First-principles data

Crystal	Space group	System	Method	Remark	Solution energy (Nb-rich, Mn from bulk Mn) [eV]	Solution energy (Si-rich, Mn from bulk Mn) [eV]
niobium disilicide	P6222	Mn_Si, chemical potentials bounded by the elemental phases or spontaneous vacancy formation, competing compounds not considered	r²SCAN	not checked against measurements	0.31	1.11